Computed values

L12 TiIr3 in Pm-3m | optB88-vdW | near-Fermi-level density of states (DOS, window half-width ≈ 0.2 eV) 0.731 states/eV per atom | Fermi velocity averaged over the Fermi surface 4.643 10⁵ m/s
Al3Pt in Cmcm | rMS-RPBEl | near-Fermi-level density of states (DOS, window half-width ≈ 0.2 eV) 0.281 states/eV per atom
CaGeO in P4/nmm, on the lattice of CaGeN | r²SCAN | near-Fermi-level density of states (DOS, window half-width ≈ 0.2 eV) 0.246 states/eV per atom | direction-averaged ωp 5.939 eV | free-carrier plasma energy in the ab plane 7.007 eV | ħω_p,c 2.760 eV | mean ρ0 × λ over crystal directions 14.35 10⁻¹⁶ Ω m² | in-plane ρλ product 10.89 10⁻¹⁶ Ω m²
Al2FeRh3 in P4/mmm, uniaxial strain ε = +3% along [100] | LDA | near-Fermi-level density of states (DOS, window half-width ≈ 0.2 eV) 0.589 states/eV per atom | spin polarization near the Fermi level -59.29 % | maximum site-projected spin moment 3.040 Bohr magnetons